DFT results

Calculations on Mo₃VSe₃Te₅ (space group P3m1, #156) (at 6 GPa) with r2SCAN+rVV10 yield a total magnetic moment per atom of 0.07 μB/atom.
Calculations on TiNi₂Al (space group Fm3̄m, #225) (-0.8% biaxial strain in the (001) plane) with MACE-MPA-0 (machine-learned potential) yield an average volume per atom of 12.7 Å^3/atom.
With DFT (PBEsol), we obtain for PbSn₄Se₅ (space group C2/m, #12) (+2.4% biaxial strain in the (001) plane) an average volume per atom of 27.5 Å^3/atom.
With hybrid DFT (HSE06), we obtain for Na2TlSbO4 (space group I-42m) a calculated minimum direct band gap of 3.827 eV and a directionally averaged hole effective mass (harmonic mean) of 1.403 mₑ.
With DFT (r2SCAN), we obtain for Ac₂HfN₂S₂ (space group I4/mmm, #139) (-1.5% uniaxial strain along [001]) an average volume per atom of 19.9 Å^3/atom.
With r2SCAN+D3(BJ), we obtain for MoH3F3 (space group R3m) (at 12 GPa) a calculated energy band gap of 3.14 eV.
With DFT (PBEsol), we obtain for CaZnBiSb (space group I4/mmm) (on the lattice of SrZnBiSb) a bulk modulus B_0 of 30 GPa.
Calculations on Ag₄Mg₅Tl (space group P4/mmm, #123) (+4.5% biaxial strain in the (001) plane, other dimensions held) with vdW-DF3-opt2 yield a D(E) averaged from about 0.2 eV below to about 0.2 eV above E_F of 0.316 states/eV per atom.